* Pa3GeSe2 (001) (space group Immm, No. 71): r2SCAN adsorption energy of intact H2 (r²SCAN) -0.27 eV
* Ni-Ga-Sn compound Ni4Ga3Sn2 (space group I4/mmm, No. 139): PBEsol compression modulus 86 GPa
* molybdenum(VI) oxide (10-10) (space group P6_3/m, No. 176): r2SCAN+U+rVV10 ionization energy 8.37 eV; vs expt.: MoO3 (Pnma): ionisation energy 9.5 eV
* Li6Rh4Pt8Ge3Si3 (space group C2/m), (100) surface: r2SCAN (remark: on (100), nearest to Pt) dissociative adsorption barrier of gas-phase CO2 (r2SCAN) 0.16 eV